First-principles data

gas-phase reaction MoO2Br2 + SiH(OSiH3)3 → MoO2(Si(OSiH3)3)Br + HBr, second reactant: a molecular model of a hydride; surface modeled: silica / r2SCAN-D4//ωB97X-D3(BJ) (remark: not checked against measurements; a species has a lower, rearranged form) / enthalpy change from reactants to products at 298 K 136.2 kJ mol⁻¹
amorphous phase of In-Ga-Zn-O with 1:1:4 cation stoichiometry, O atom (neighbours Zn at 1.97 Å (which has 3 O), Ga at 1.97 Å (5 O), Zn at 2.03 Å (4 O), In at 2.19 Å (6 O); 2.66 Å from the defect) at an O vacancy holding one H (charge -1; as H on metal; the missing O was bonded to 1 Ga and 2 Zn; nearest metals Zn at 1.6 Å, Zn at 1.7 Å, Zn at 2.1 Å, Zn at 2.2 Å and Zn at 3.3 Å) / HSE06 ΔSCF on r2SCAN geometries (remark: not checked against measurements; a learned potential made the glass; it may ionize in a larger cell; metals trap two of the electrons, and in HSE06 such forms are almost never as stable as charge +1; includes a lasting rearrangement of the glass; without the cell's charged background, about 0.2 eV higher per unit of positive charge) / O 1s core-level binding energy shift relative to the O average in the defect-free film -0.23 eV
O-doped wurtzite Al0.83Sc0.17N with O on 6.25% of anion sites and charge-compensating vacancies on 2.08% of cation sites, relaxed lattice parameters and positions (zero stress), one Al39Sc8N45O3 SQS, no configurational averaging / hybrid DFT (HSE06) / clamped static relative permittivity perpendicular to the c axis 8.30 / clamped static relative permittivity along the c axis 11.99
atomic O adsorbed on amorphous SiO2 with 4.1 Si-CH3 per nm², areal density of adsorbates: 0.69 nm⁻² / HSE06-D3//r2SCAN+rVV10 (remark: not checked against measurements; one small patch, and a learned potential made the glass; at best metastable, as a reacted form is lower in r2SCAN+rVV10; a bond of the surface opens) / ΔE_ads (negative means binding) -1.53 eV / E(adsorbate/surface) − E(surface) − ½E(O2) 1.18 eV